formula & symmetry & theory & remark & alloy formation enthalpy from the F$\bar{4}$3m parent compounds BP and AlP [meV/atom] \\
\hline
AlBP$_{2}$ & P$\bar{4}$m2, no. 115 & WC & doubtful: it includes the strain energy of another functional's geometry & 260.4 \\